First-principles data

Task: estimate the PBEsol result for TaN in P-62m (ε-phase structure, in tension along [0001], other stresses relaxed) (remark: the same calculation in r2SCAN missed its lab check; in r2SCAN an instability sets in before the peak).
Answer: ideal tensile strength (first maximum of the true stress) 78.5 GPa